Calculations on an added Y atom (bonded to 5 O at 2.12 to 2.39 Å and 1 Mo at 3.46 Å; 2.4 Å into the amorphous Al2O3 from the electrode's outer plane) at Y on Al's site (2.4 Å into the amorphous Al2O3 from the electrode's outer plane) in a stack of amorphous Al2O3 sandwiched between Mo(110) electrodes with 6.2 additional O atoms/nm² with LAK ΔSCF on r2SCAN geometries (remark: atoms' shifts narrowly missed their lab check; one small model of the interface; the stack has a lower, rebuilt form; the oxide's binding energies are probably too high) yield a shift in Y 3d core-electron binding energy (CEBE) on going from YF3 gas (vacuum-level zero) to the solid (Fermi-level zero) of -9.06 eV.